Within HSE06, C incorporated on the O sublattice (CO) in H-type lanthanum disilicate (Wyckoff site 2i, x = 0.3, y = 0.9, z = 0.98) (remark: further charges may be stable) is found to have a FWHM at 300 K of the luminescence from hole capture by a centre of charge -1 of 0.86 eV.

AgNiSbS₃ in No. 19 was studied in r²SCAN with HSE06 band edges, where its p-type limit of EF − EV equals 0.51 eV and its n-type doping limit (E_CBM − EF) equals 0.37 eV.

A randomly substituted solid solution of Ni₀.₂₅As₁.₇₅Se₃ in No. 14 was studied in r²SCAN+rVV10, where its E_form equals -0.09 eV/atom.

Si on Al's site next to a vacancy of Al in alpha-Al2O3 in R-3c was studied in PBE0 (remark: Si_Al–v_Al(+3) can rearrange into a lower defect; the host may rearrange around Si_Al–v_Al(+3); Si_Al–v_Al(+2) can rearrange into a lower defect; the host may rearrange around Si_Al–v_Al(+2); Si_Al–v_Al can rearrange into a lower defect), where its (+3/+2) level relative to the valence band maximum equals 0.58 eV.

A complex of N incorporated on the O sublattice and N incorporated on the O sublattice (NO–NO) in zircon (ZrSiO₄) was studied in HSE06 (remark: shallow levels aren't counted), where its lowest charge at which the defect is stable equals -2 e.

A randomly substituted solid solution of Ag₀.₈₇₅Cu₀.₁₂₅GaS₂ in No. 122 was studied in HSE06, where its calculated band-gap energy (incl. SOC) equals 2.14 eV and its calculated bandgap bowing coefficient b equals 0.76 eV.

A self-trapped hole in SnF4 in I4/mmm was studied in r²SCAN+rVV10, where its self-trapping energy EST equals 1.52 eV, its energy level above the valence band maximum equals 3.77 eV, its lattice deformation energy equals 2.25 eV and its barrier height for site-to-site hopping equals 0.09 eV.

A randomly substituted solid solution of NbS₀.₅Se₁.₅ in No. 194 was studied in r²SCAN+rVV10, where its cell volume per atom equals 21.7 Å3/atom.

Within HSE06, perovskite barium zirconium sulfide(001) (terminated by 2 S over S, from the bulk band edges) is found to have a valence band maximum below the vacuum level of 6.59 eV.

Ba₂NiPt in No. 160 was studied in r²SCAN+rVV10, where its nearest-neighbour bond length d(Ni–Pt) equals 2.51 Å, its nearest-neighbour bond length d(Ba–Ni) equals 3.24 Å and its nearest-neighbour bond length d(Ba–Pt) equals 3.24 Å.

C₆H₈MnO₄(010) in No. 15 (terminated by MnH₂O₂ over 2 H, from the bulk band edges) was studied in r²SCAN+rVV10, where its electron affinity equals 1.92 eV.

A Pb-on-Te antisite (PbTe) in rocksalt lead telluride in No. 225 was studied in r²SCAN+rVV10 with HSE06 band edges, where its unpaired-spin count for q = +4 equals 0.00, its unpaired-spin count for q = 0 equals 0.00, its unpaired-spin count for q = -1 equals 1 and its unpaired-spin count for q = -2 equals 0.00.